DFT results

Q: What does r2SCAN+U give for Ti7O9 (C2/m)?
A: The modulus of rigidity (G) is 92 GPa and the Young's modulus (Y) is 232 GPa.

Task: estimate the r2SCAN result for Ag6PtF12 (R-3).
Answer: modulus of rigidity (G) 10 GPa and Young's modulus (Y) 30 GPa

Q: What does r2SCAN+rVV10 give for Ag5Hf2F13 (P1)?
A: The modulus of rigidity (G) is 10 GPa and the Young's modulus (Y) is 28 GPa.

Q: What does r2SCAN give for Sc2Ni2Pd7Zn7 (Cmmm)?
A: The modulus of rigidity (G) is 56 GPa and the Young's modulus (Y) is 150 GPa.

Task: estimate the r2SCAN result for ErW7Ir2 (P4/mmm).
Answer: modulus of rigidity (G) 104 GPa and Young's modulus (Y) 276 GPa

Q: What does PBEsol give for Cr4C3 (C2/m)?
A: The modulus of rigidity (G) is 135 GPa and the Young's modulus (Y) is 339 GPa.

Q: What does r2SCAN give for LiMgHf2B5 (P-3m1)?
A: The modulus of rigidity (G) is 72 GPa and the Young's modulus (Y) is 172 GPa.

Q: What does r2SCAN give for Si9N11 (P6/m)?
A: The modulus of rigidity (G) is 100 GPa and the Young's modulus (Y) is 255 GPa.

Task: estimate the r2SCAN result for Nb2Ni3Si (R-3m).
Answer: modulus of rigidity (G) 123 GPa and Young's modulus (Y) 312 GPa

Q: What does r2SCAN give for CrRh2 (P63/mmc)?
A: The modulus of rigidity (G) is 116 GPa and the Young's modulus (Y) is 296 GPa.

Task: estimate the r2SCAN+rVV10 result for Rb8Hg2In5VTe16 (P-42m).
Answer: modulus of rigidity (G) 12 GPa and Young's modulus (Y) 31 GPa

Task: estimate the r2SCAN+rVV10 result for CsC5 (C2/m).
Answer: modulus of rigidity (G) 70 GPa and Young's modulus (Y) 178 GPa